TaMo4 (R-3m) | HSE06 hybrid DFT (remark: without LO-TO splitting) | highest zone-center phonon 257 cm-1
intermetallic Lu2RhNi (P4/mmm, tetragonal) | r2SCAN meta-GGA (remark: without LO-TO splitting) | highest zone-center phonon 151 cm-1